compound  case  method  remark  result
Si–O bond-breaking reaction of the HF₂⁻ anion with the tin silicate cluster SiF₃-OSn(OH)₃ in water  3 extra explicit H2O, [etchant] = 1 M, associative pathway  ωB97M-V/C-PCM//B3LYP-D4  this method missed its lab check; in ωB97M-V/SMD it lies below a neighboring minimum, so is no barrier from that side; includes the metal's uptake of water; the metal may hold too few waters; forms with a further bridge, which can be much lower, were left out  Gibbs free energy change at 25 °C from the separated reactants to transition state 4 (in which 2 H transfers occur) -76.5 kJ mol⁻¹
aqueous Si-N bond scission in Si(NH₂)₂(OH)-NH₂ (a cluster representing silicon nitride) by H₃PO₄ in the presence of H₃O⁺  3 more waters included explicitly, 1 mol dm⁻³ etchant with its components already associated, proceeds associatively  ωB97M-V/C-PCM//B3LYP-D4  this method missed its lab check; in ωB97M-V/SMD it lies below a neighboring minimum, so is no barrier from that side  G_rel of the 4th TS (H transfer, 25 °C, zero at separated reactants) -122.4 kJ mol⁻¹
cleavage of the Si–N bond of the silicon nitride cluster model Si(NH₂)₂(OH)-NHSiH₃ by H₃PO₄ in aqueous solution  4 extra explicit H2O, [etchant] = 1 M, associative pathway  r2SCAN-D4/SMD//B3LYP-D4  this method missed its lab check; in ωB97M-V/SMD it lies below a neighboring minimum, so is no barrier from that side  G_rel of the 4th TS (H transfer, 25 °C, zero at separated reactants) -50.8 kJ mol⁻¹
splitting of TaO(OH)₂-OTaO(OH)₂ (Ta₂O₅ model cluster) at the Ta–O bond by H₂O₂ (its O–O bond remaining unbroken) under aqueous conditions  3 extra explicit H2O, [etchant] = 1 M, incoming ligand coordinates to the metal first  PBE0-D3(BJ)/SMD//B3LYP-D4  this method missed its lab check; includes the metal's uptake of water; the metal may hold too few waters; forms with a further bridge, which can be much lower, were left out  Gibbs energy ΔG of the fourth TS (tantalum–oxygen bond cleavage and hydrogen transfer) relative to the separate reactants at 25 °C -29.1 kJ mol⁻¹